Calculated properties

With PBEsol, we obtain for half-Heusler TiPdGe a mean long-wavelength refractive index of 4.646 and a birefringence (n_e − n_o) of 0.000.